Calculated properties

According to HSE06, Ac2AlP3 [Pnma] has a calculated energy gap of 0.43 eV.

At the HSE06 level, ordered Cs0.75K0.25Au [P4/mmm, #123] shows a calculated energy gap of 0.41 eV.